Calculated properties

| crystal | case | theory | remark | result |
|---|---|---|---|---|
| gaseous PH2Et | name: ethylphosphine | binary-encounter-Bethe (BEB) theory on Hartree-Fock orbitals with an ωB97M-V threshold | not checked against measurements | σ_max (total electron-impact ionization) 9.85 Å²; electron energy at the ionization cross section maximum 68 eV |
| gaseous CH3CHF2 | name: 1,1-difluoroethane | binary-encounter-Bethe (BEB) theory on Hartree-Fock orbitals with an ωB97M-V threshold | - | σ_max (total electron-impact ionization) 6.45 Å² |
| gaseous HfF2Cl | name: chlorodifluorohafnium | binary-encounter-Bethe (BEB) theory on Hartree-Fock orbitals with an ωB97M-V threshold | not checked against measurements; Hartree-Fock's electronic state may differ from DFT's | σ_max (total electron-impact ionization) 8.48 Å²; electron energy at the ionization cross section maximum 87 eV |
| gaseous MoMeCl4 | name: tetrachloro(methyl)molybdenum | binary-encounter-Bethe (BEB) theory on Hartree-Fock orbitals with an ωB97M-V threshold | not checked against measurements; Hartree-Fock's electronic state may differ from DFT's | σ_max (total electron-impact ionization) 18.7 Å²; electron energy at the ionization cross section maximum 74 eV |
| gaseous PHBr | name: bromohydridophosphorus | binary-encounter-Bethe (BEB) theory on Hartree-Fock orbitals with an ωB97M-V threshold | not checked against measurements | σ_max (total electron-impact ionization) 8.07 Å²; electron energy at the ionization cross section maximum 60 eV |
| gaseous TaCl(OMe) | name: chloro(methoxo)tantalum | binary-encounter-Bethe (BEB) theory on Hartree-Fock orbitals with an ωB97M-V threshold | not checked against measurements; Hartree-Fock's electronic state may differ from DFT's; a ground state's spin is unsure; spin-contaminated | σ_max (total electron-impact ionization) 12.4 Å²; electron energy at the ionization cross section maximum 72 eV |
| gaseous InH(NMe3) | name: hydrido(trimethylamine)indium | binary-encounter-Bethe (BEB) theory on Hartree-Fock orbitals with an ωB97M-V threshold | not checked against measurements | σ_max (total electron-impact ionization) 15.4 Å²; electron energy at the ionization cross section maximum 72 eV |
| gaseous CuH | name: copper monohydride | binary-encounter-Bethe (BEB) theory on Hartree-Fock orbitals with an ωB97M-V threshold | not checked against measurements; Hartree-Fock's electronic state may differ from DFT's | σ_max (total electron-impact ionization) 3.83 Å²; electron energy at the ionization cross section maximum 102 eV |
| gaseous Ni(CO)2(thf) | name: dicarbonyl(tetrahydrofuran)nickel | binary-encounter-Bethe (BEB) theory on Hartree-Fock orbitals with an ωB97M-V threshold | not checked against measurements; its ionization threshold is unsure; Hartree-Fock's electronic state may differ from DFT's | σ_max (total electron-impact ionization) 19.2 Å²; electron energy at the ionization cross section maximum 96 eV |
| gaseous InMe2(NH3) | name: amminedimethylindium | binary-encounter-Bethe (BEB) theory on Hartree-Fock orbitals with an ωB97M-V threshold | not checked against measurements | σ_max (total electron-impact ionization) 14.1 Å²; electron energy at the ionization cross section maximum 70 eV |
| gaseous WOCl4(PMe3) | name: tetrachlorooxo(trimethylphosphine)tungsten | binary-encounter-Bethe (BEB) theory on Hartree-Fock orbitals with an ωB97M-V threshold | not checked against measurements; Hartree-Fock's electronic state may differ from DFT's | σ_max (total electron-impact ionization) 28.3 Å²; electron energy at the ionization cross section maximum 75 eV |
| gaseous Nb(NtBu)(OH)2 | name: (tert-butylimido)dihydroxoniobium | binary-encounter-Bethe (BEB) theory on Hartree-Fock orbitals with an ωB97M-V threshold | not checked against measurements; Hartree-Fock's electronic state may differ from DFT's | σ_max (total electron-impact ionization) 20.4 Å²; electron energy at the ionization cross section maximum 80 eV |